Simulation summary

Calculations on the decomposition of surface-bound HCHO to surface-bound HCO and H on Mo(110) with 6.2 coadsorbed I atoms per nm² (1.12 nm² surface supercell) with harmonic transition-state theory on r2SCAN+rVV10//rev-vdW-DF2 (remark: the same calculation in rev-vdW-DF2 missed its lab check on clean surfaces' barriers; any barrier to entering the layer is left out) yield a log10 of the reactive sticking probability at 300 °C, assuming no blocking by the layer of 0.0.
Calculations on the reaction CH3CH(CH3)OH* → CH3CH(CH2)OH* + H* on Ru(0001) precovered with 1.9 chd per nm² (1.59 nm² cell, chd: 1,3-cyclohexadiene) with harmonic transition-state theory on RPBE//rev-vdW-DF2 (remark: any barrier to entering the layer is left out; may be too fast, as any rise to the separated fragments isn't counted) yield a log10 of the reactive sticking probability at 300 °C, assuming no blocking by the layer of -15.6.
Calculations on the cleavage of adsorbed Si$_2$H$_6$ into 2 surface-bound SiH$_3$ fragments on the (111) surface of iridium already carrying 3.1 acetylacetonate groups per square nanometer (1.61 nm² cell, acac: acetylacetonate) with harmonic transition-state theory on RPBE//rev-vdW-DF2 (remark: the layer has a lower arrangement that the search missed; the layer rearranges into a higher form than its reference, and a lower one may exist; the search may have missed a lower arrangement of the layer; the path may rise further; any barrier to entering the layer is left out; only an estimate, as no saddle converged) yield a log10 of the reactive sticking probability at 300 °C, assuming no blocking by the layer of -20.1.
Calculations on the reaction Rh(hfac)(CO)2* → Rh(CO)2* + hfac* on Rh(211) precovered with 5.6 Al per nm² (1.78 nm² cell, hfac: hexafluoroacetylacetonate) with harmonic transition-state theory on RPBE//rev-vdW-DF2 (remark: may be too fast, as any rise to the separated fragments isn't counted; DFT didn't follow the whole path) yield a log10 of the reaction probability per incident gas molecule at 300 °C of -0.9.